Calculated properties

r2SCAN+D4 gives the (1 0 0) face of Hg4CdSe4Te (I-4m2, #119) (8.8 Å thick film) a calculated smallest direct gap of 0.810 eV. HSE gives AsTe2 (C2/m, #12) a calculated smallest direct gap of 0.987 eV.